Computed values

We ran PET-OMat-S (machine-learned potential) on ordered Cd₀.₅Zn₀.₅Se₀.₅Te₀.₅ (P3m1) (-1.5% biaxial strain in the (10-10) plane) and found that its volume is 29 Å³/atom.
When Al₅InP₆ (P3m1) is calculated with PBE0, the computed band gap is 2.5 eV.